crystal & system & theory & remark & energy barrier for migration along [010] of the pair formed by Mg on a Mo site and a Mo vacancy [eV] & energy barrier for migration along [-100] of the pair formed by Mg on a Mo site and a Mo vacancy [eV] & Mg interstitial(cy) migration barrier along [010] [eV] & Mg interstitial(cy) migration barrier along [-100] [eV] \\
\hline
Mg diffusion along the coincidence interface of Mo(001) with TiN(001) & 8:9 surface unit cells, twist angle 45°, in-plane strain in TiN of -0.7% and -0.7% & DFT-r2SCAN & this method missed its lab check; an idealized interface & 1.76 & 1.76 & 1.74 & 1.74 \\